r2SCAN predicts that MgCoIn2 in Cmcm has a 3d-projected electron count per Co site in the occupied bands of 8.0, a normalized first moment of the occupied Co 3d projected density of states about EF of -1.74 eV, a 5s-projected electron count per In site in the occupied bands of 1.2, a normalized first moment of the occupied In 5s projected density of states about EF of -5.62 eV, a 5p-projected electron count per In site in the occupied bands of 2.5 and a normalized first moment of the occupied In 5p projected density of states about EF of -3.26 eV. r2SCAN+rVV10 predicts that CuHgInTe3 in Cm, #8 has a 5p-projected electron count per In site in the occupied bands of 1.7, a 5s-projected electron count per Te site in the occupied bands of 1.8, a normalized first moment of the occupied Te 5s projected density of states about EF of -11.75 eV, a 5p-projected electron count per Te site in the occupied bands of 4.6 and a normalized first moment of the occupied Te 5p projected density of states about EF of -3.16 eV. r2SCAN gives Na3Eu2(BO3)3 in Amm2, #38 a 2p-projected electron count per O site in the occupied bands of 4.9 and a DOS-weighted average of E − E_VBM over occupied O 2p states of -2.63 eV. r2SCAN+rVV10 predicts that Fr2NaAmCl6 in Fm-3m has a 6d-projected electron count per Am site in the occupied bands of 1.9, a 5f-projected electron count per Am site in the occupied bands of 6.3, a DOS-weighted average of E − E_VBM over occupied Am 5f states of -0.64 eV, a 3p-projected electron count per Cl site in the occupied bands of 5.5 and a DOS-weighted average of E − E_VBM over occupied Cl 3p states of -2.54 eV.